{"formula": "MgTiPdIn", "sg": "P4mm", "case": "Cd substituting for In, 1 in 8", "xc": "optB88-vdW", "remark": "doubtful: it includes the strain energy of another functional's geometry", "substitutional energy [eV]": 0.03}
{"formula": "Ti3NTe", "sg": "Cmcm", "case": "W substituting for Ti (site 2 of 2), 1 in 18", "xc": "r²SCAN", "substitutional energy [eV]": 2.27}
{"formula": "Zr₅C₄N", "sg": "C2/m", "case": "germanium incorporated on the carbon sublattice (site 2 of 2), substitution level 1/12", "xc": "GGA-PBEsol", "substitutional energy [eV]": 2.47}
{"formula": "Sc₂GeSe₄", "sg": "R3m", "case": "arsenic incorporated on the selenium sublattice (site 1 of 4), substitution level 1/16", "xc": "r²SCAN", "remark": "doubtful: it includes the strain energy of another functional's geometry", "substitutional energy [eV]": 1.28}
{"formula": "Ba₂MgAu₃Zn₄", "sg": "P4̄m2", "case": "cadmium incorporated on the magnesium sublattice, substitution level 1/4", "xc": "rMS-RPBEl", "remark": "doubtful: it includes the strain energy of another functional's geometry", "substitutional energy [eV]": -0.05}
{"formula": "InGa₂AlAs₄", "sg": "P4̄2m", "case": "lead incorporated on the indium sublattice, substitution level 1/4", "xc": "r²SCAN", "substitutional energy [eV]": 1.74}
{"formula": "CuAu-ordered copper indium disulfide", "sg": "P4̄m2", "case": "manganese incorporated on the copper sublattice, substitution level 1/8", "xc": "HSE", "remark": "doubtful: it includes the strain energy of another functional's geometry", "substitutional energy [eV]": 0.13}
{"formula": "MgRuIn₂", "sg": "Cmcm", "case": "osmium incorporated on the ruthenium sublattice, substitution level 1/6", "xc": "r²SCAN", "substitutional energy [eV]": 0.76}
{"formula": "Ni₃Pb₂S₂", "sg": "R3̄m", "case": "magnesium incorporated on the nickel sublattice, substitution level 1/12", "xc": "AM05", "remark": "doubtful", "substitutional energy [eV]": 0.12}
{"formula": "chalcopyrite copper aluminium diselenide", "sg": "I4̄2d", "case": "mercury incorporated on the aluminum sublattice, substitution level 1/8", "xc": "PET-OMAD-S (machine-learned potential)", "substitutional energy [eV]": 1.72}
{"formula": "HfGeO4", "sg": "I41/a", "case": "Pd substituting for Hf, 1 in 8", "xc": "DFT-LDA", "remark": "doubtful: it includes the strain energy of another functional's geometry", "substitutional energy [eV]": 12.19}
{"formula": "In2Ga3P2Sb3", "sg": "Cm", "case": "Sn substituting for In (next to 2 P and 2 Sb), 1 in 6", "xc": "MS0", "remark": "doubtful: it includes the strain energy of another functional's geometry", "substitutional energy [eV]": 0.82}
{"formula": "La₂AsSe", "sg": "I4₁/amd", "case": "antimony incorporated on the arsenic sublattice, substitution level 1/8", "xc": "r²SCAN", "substitutional energy [eV]": 0.91}
{"formula": "TiIrCoAl", "sg": "F4̄3m", "case": "ruthenium incorporated on the iridium sublattice, substitution level 1/8", "xc": "AM05", "remark": "doubtful: it includes the strain energy of another functional's geometry", "substitutional energy [eV]": 0.36}
{"formula": "CaNbPd₆", "sg": "P4/mmm", "case": "lanthanum incorporated on the calcium sublattice, substitution level 1/4", "xc": "r2SCAN+SOC", "remark": "doubtful", "substitutional energy [eV]": -0.90}
{"formula": "ZrWCoSi₂", "sg": "I4̄m2", "case": "molybdenum incorporated on the tungsten sublattice, substitution level 1/5", "xc": "r²SCAN", "remark": "doubtful", "substitutional energy [eV]": -0.43}